Calculated properties

## PbIn2Se2Te2 [I-4m2]
DFT (PBEsol) results
remark: doubtful: the average over energy may be far from the value at the Fermi level itself, and can even change the other way
density of states within about 0.2 eV of the Fermi level: 0.368 states/eV per atom

## PbMgBa6O2 [Fm-3m], +2% equibiaxial strain in (001)
DFT-LDA results
density of states within about 0.2 eV of the Fermi level: 0.980 states/eV per atom
energy relative to the unstrained cell: 4.513 meV/atom
mean in-plane stress, positive in tension: 1.100 GPa

## PtLaSi2 [Cmcm]
r2SCAN meta-GGA results
density of states within about 0.2 eV of the Fermi level: 0.323 states/eV per atom

## Mn2SeTe [P3m1]
DFT-LDA results
remark: not the ground state
density of states within about 0.2 eV of the Fermi level: 0.552 states/eV per atom
mean Fermi velocity: 1.458 10⁵ m/s
spin polarisation near the Fermi level: -66.41 %
shear modulus (Hill average): 12.14 GPa
Young's modulus (Hill average): 33.53 GPa
elastic constant C11: 62.13 GPa

## Fe2YLaCSi2 [Cm], uniaxial strain ε = +1.2% along [010]
WC results
density of states within about 0.2 eV of the Fermi level: 0.465 states/eV per atom

## AgCo8 [I4/mmm]
DFT (PBEsol) results
density of states within about 0.2 eV of the Fermi level: 0.980 states/eV per atom
spin polarisation near the Fermi level: -67.90 %
largest spin moment on one atom: 1.634 μB

## Cr3Pd [Pm-3n]
DFT (PBEsol) results
density of states within about 0.2 eV of the Fermi level: 1.395 states/eV per atom

## MoVHf3C5 [Cm], with the lattice vectors of Ti3VMoC5
DFT (PBEsol) results
density of states within about 0.2 eV of the Fermi level: 0.276 states/eV per atom

## Sn2TaS2Se4 [C2/m]
rev-vdW-DF2 results
density of states within about 0.2 eV of the Fermi level: 0.244 states/eV per atom

## AgNiGe2 [P21/m]
HSE06 hybrid DFT results
density of states within about 0.2 eV of the Fermi level: 0.246 states/eV per atom

## Bi2Sc2Tl2S [I4/mmm]
r2SCAN-L results
density of states within about 0.2 eV of the Fermi level: 0.195 states/eV per atom

## ZnY3Mg3Si2 [P-62m]
r2SCAN meta-GGA results
density of states within about 0.2 eV of the Fermi level: 0.475 states/eV per atom

## ZnCuS2 [P3m1]
DFT (PBEsol) results
density of states within about 0.2 eV of the Fermi level: 0.469 states/eV per atom
mean Fermi velocity: 4.003 10⁵ m/s

## AuLa3N3 [P4/mmm]
r2SCAN+SOC results
density of states within about 0.2 eV of the Fermi level: 0.250 states/eV per atom

## silicon ditelluride (SiTe2) [I4/mcm]
DFT-LDA results
density of states within about 0.2 eV of the Fermi level: 0.432 states/eV per atom

## Ni3Pd3Co4 [P3m1]
r2SCAN meta-GGA results
density of states within about 0.2 eV of the Fermi level: 1.010 states/eV per atom
spin polarisation near the Fermi level: -71.53 %
largest spin moment on one atom: 2.131 μB

## AgSnAs [C2]
DFT-LDA results
density of states within about 0.2 eV of the Fermi level: 0.190 states/eV per atom

## Al2CuNi [P4/mmm], ε_biax = +2% in the (001) plane, all other strains zero
LAK results
density of states within about 0.2 eV of the Fermi level: 0.239 states/eV per atom
mean Fermi velocity: 9.096 10⁵ m/s

## CSi7 [P-4m2], uniaxial strain ε = +3% along [110]
r2SCAN meta-GGA results
density of states within about 0.2 eV of the Fermi level: 0.023 states/eV per atom
energy relative to the unstrained cell: 7.596 meV/atom
uniaxial stress, positive in tension: 4.797 GPa

## SrN [C2/m]
v2-sregTM results
density of states within about 0.2 eV of the Fermi level: 0.515 states/eV per atom

## SnCoMg [P4/nmm], with the lattice vectors of MgCoGe
r2SCAN meta-GGA results
density of states within about 0.2 eV of the Fermi level: 0.384 states/eV per atom
elastic constant C11: 267.6 GPa
elastic constant C12: 139.1 GPa
elastic constant C13: 95.42 GPa
elastic constant C33: 266.4 GPa
elastic constant C44: -0.15 GPa

## HfNb9 [P4/mmm]
MS-B86bl results
density of states within about 0.2 eV of the Fermi level: 1.562 states/eV per atom

## Zr4N3 [R3m], +0.8% equibiaxial strain in (0001)
DFT (PBEsol) results
remark: doubtful: the average over energy may be far from the value at the Fermi level itself, and can even change the other way
density of states within about 0.2 eV of the Fermi level: 0.644 states/eV per atom

## FeCo2B2 [P4/mbm]
LAK results
remark: doubtful: it relaxed to a cell whose proportions differ from the given one's by over 8%
density of states within about 0.2 eV of the Fermi level: 0.374 states/eV per atom
spin polarisation near the Fermi level: -52.73 %
largest spin moment on one atom: 2.874 μB